DFT results

Compound & Symmetry & Functional & Remark & Result \\
\hline
Ca1 F6 Li1 Y1 & P3 & PBEsol & - & volume 11.3 Å³/atom \\
Cd1 Cl6 V2 & C2/m & HSE06+D3(BJ) & not the ground state & largest spin moment on one atom 2.639 μB \\
Hf2ZrTiS8 & Pm & rVV10 & - & hole mass (harmonic mean over directions) 0.709 m_e; highest zone-centre vibration of the computed cell 332.6 cm⁻¹ \\
AgCu2AsSe4 & I-42m & MACE-MPA-0 (machine-learned potential) & - & volume 23.5 Å³/atom \\